Calculated properties

At the SevenNet-l3i5 (machine-learned potential) level, a (100)-oriented Hg2MgSe3 surface in Imm2 (t_film = 6.5 Å) shows a surface energy γ of 0.2 J m⁻².

According to DFT-r2SCAN, BiSnSe3 in P21/m has a lattice parameter along the a axis of 6.923 Å, a b-axis lattice constant of 4.064 Å, a length of lattice vector c of 10.61 Å, a D_calc of 6.368 g/cm3, a ⟨dNN⟩ of 2.811 Å and a ∠(a, c) of the conventional cell of 99.37 degrees.